Simulation summary

We ran r2SCAN on CsSr2PuO5 (Immm) and found that its atomic volume is 18.2 Å^3/atom.